First-principles data

A Ga_Nb center in rhombohedral potassium niobium oxide (substitution level 1/9) was studied in DFT-r2SCAN, where its net spin magnetic moment per cell equals 2 Bohr magnetons and its max. atomic spin moment ms equals 0.111 Bohr magnetons.

Within mBEEF, Sr substituting for Y in Ba2YB2O6Cl (P21/m) (1 in 4) is found to have a net spin magnetic moment per cell of 0.998 Bohr magnetons and a max. atomic spin moment ms of 0.086 Bohr magnetons.

Within DFT-PBEsol, an Al_Nb⁰ center in aluminium niobate (F-43m) (calculated in a cell of 24 atoms) is found to have a net spin magnetic moment per cell of 2 Bohr magnetons and a max. atomic spin moment ms of 0.366 Bohr magnetons.

A Ge_Bi center in bismuth indate (R3c) (substitution level 1/8) was studied in DFT-PBEsol, where its net spin magnetic moment per cell equals 1 Bohr magnetons and its max. atomic spin moment ms equals 0.189 Bohr magnetons.